According to PBE0-D3(BJ)/SMD//B3LYP-D4, the aqueous cleavage of the Si-Si bond of Si(OH)2-Si on an edge of a ten-atom cage cut from silicon and capped with H, as on a (100) face (a cluster model of silicon) by HF (3 further explicit waters, etchant at 1 mol/L, associative path) (remark: this method missed its lab check) has a Gibbs energy of the reactant complex relative to the separated reactants (25 °C) of 9.0 kJ/mol, a Gibbs energy of the first transition state relative to the separated reactants (Si-F forms and 2 H transfers, 25 °C) of 56.7 kJ/mol, a Gibbs energy of the first intermediate relative to the separated reactants (adduct, 25 °C) of 56.6 kJ/mol, a Gibbs energy of the second intermediate relative to the separated reactants (with the bond broken and a new group on the center, 25 °C) of 45.1 kJ/mol, a Gibbs energy of the third transition state relative to the separated reactants (2 H transfers, 25 °C) of 44.5 kJ/mol and a Gibbs energy of the product complex relative to the separated reactants (25 °C) of -68.9 kJ/mol.
At the PBEsol on r2SCAN+rVV10 geometries level, anatase TiO2:Ca,F (1 Ca replacing Ti, 2 F replacing O, 8-formula-unit cell) (most stable ordering identified (P-42m), optimized at zero stress, undistorted anatase axes labeled so that a ≤ b) (remark: not checked against measurements) shows a mean Born effective charge of O along a of -2.95 e, a mean Born effective charge of O along b of -2.95 e, a mean Born effective charge of O along c of -2.79 e, a mean Born effective charge of F along a of -2.10 e, a mean Born effective charge of F along b of -2.10 e and a mean Born effective charge of F along c of -0.94 e.
At the HSE06-D3(BJ)//r2SCAN+rVV10 level, the reaction Mo(CO)5* + H2 → Mo(CO)4(H2)* + CO on Si(100)-(2×1), with one H on each dimer atom, carrying the product of Mo(CO)6 → Mo(CO)5* + CO (1.18 nm² of surface per supercell) (remark: not checked against measurements) shows a reaction energy (from the separated reactants to the adsorbed products) of 0.90 eV, a reaction energy (from the separated reactants to the separated products) of 1.03 eV and a desorption energy of the gaseous product of 0.13 eV.
At the DFT-LDA level, wurtzite-type AlN with boron substituted on 16.7% of the cation sites (single-domain, fully relaxed Al40B8N48 supercell, one special quasi-random structure) (remark: the same calculation in r2SCAN+rVV10 missed its lab check) shows a piezoelectric constant d33 of 4.9 pm/V, a piezoelectric constant d31 of -2.0 pm/V, a piezoelectric constant d15 of -1.9 pm/V and a piezoelectric constant d33,f of a clamped film (along c) of 3.64 pm/V.
According to rev-vdW-DF2, AlCl4(a) → AlCl3(a) + Cl(a) on the Al-terminated (110) face of Al3Ta (remark: this method missed its lab check) has an activation barrier from the adsorbed reactant of 0.05 eV.
At the r2SCAN molecular dynamics level, one impact of a neutral 14.3 eV Xe atom on bare Pt(111) (incident at 45° from the normal, on a line that passes 1.59 Å from Pt at the top and 1.69 Å from Pt at the top, slab at 0 K, depths below the host's highest atom, negative above it) (remark: one trajectory, not a mean) shows a gain in potential energy (at 1.3 fs) of -0.07 eV, a gain in potential energy (at 16.5 fs) of -0.11 eV, a gain in potential energy (at 30.6 fs) of -0.10 eV, a gain in potential energy (at 44.8 fs) of 0.06 eV, a gain in potential energy (at 59.1 fs) of 0.63 eV and a gain in potential energy (at 74 fs) of 2.72 eV.
At the HSE level, C on Si's site next to C on Si's site in α-quartz SiO2 (P3221) (charge +1, spin 1/2, about C1 symmetry, nucleus: O with 2 Si at 1.61 Å, 2.61 Å from the atom with the most spin) shows a principal ¹⁷O hyperfine value (smallest in size) of 5.27 MHz, a principal ¹⁷O hyperfine value (middle in size) of 5.41 MHz, a principal ¹⁷O hyperfine value (largest in size) of -15.2 MHz and a core-polarization part of the isotropic ¹⁷O hyperfine coupling of 5.39 MHz.
According to harmonic transition-state theory on r2SCAN+rVV10//rev-vdW-DF2, the reaction Ru(C2H5)Cp(CO)2* → RuCp(CO)2* + C2H5* on Ru(0001) precovered with 5.0 O per nm² (1.59 nm² cell) (remark: the same calculation in rev-vdW-DF2 missed its lab check on clean surfaces' barriers; may be too fast, as any rise to the separated fragments isn't counted) has a log10 of the forward rate constant in s⁻¹ (200 °C) of 6.7, a log10 of the forward rate constant in s⁻¹ (300 °C) of 7.8, a log10 of the forward rate constant in s⁻¹ (400 °C) of 8.6 and a log10 of the reaction probability per collision from the gas (300 °C, if the layer doesn't block it) of 0.0.
At the DD-PBE0 on HSE06 geometries level, a Fe interstitial in 4H-SiC (4H polytype, charge 0, spin 1, about C3v symmetry, nucleus: Fe with 4 C at 1.83 to 2.05 Å and 6 Si at 2.21 to 2.33 Å, part of the defect and with the most spin) shows a net spin on the atom (in its Voronoi cell) of 1.555 electrons.
At the r²SCAN level, substitutional Mo on the Nb site in Nb2N (P-31m) (remark: not checked against measurements) shows a solution energy (against bulk Mo and bulk Nb) of 1.10 eV.
According to LAK on r2SCAN geometries, an O atom (bonded to 3 In and 1 Zn; 3.05 Å from the defect) at interstitial H (charge -1; as H on metal; nearest metals Zn at 1.7 Å, In at 1.9 Å, Ga at 2.4 Å, Zn at 3.2 Å and In at 3.3 Å) in non-crystalline In–Ga–Zn oxide with [In]:[Ga]:[Zn] = 3:1:2 (remark: such values missed their lab check; a learned potential made the glass; usually not the lowest form at this charge) has a quadrupole coupling C_Q of ¹⁷O of -1.71 MHz.
According to CCSD(T)//ωB97X-D3(BJ), the gas-phase ion-pair dissociation e⁻ + CF3CH2OH → CF2CH2OH⁺ + F⁻ + e⁻ (parent molecule: 2,2,2-trifluoroethanol) (remark: not checked against measurements) has a thermochemical threshold energy at 0 K of 10.00 eV.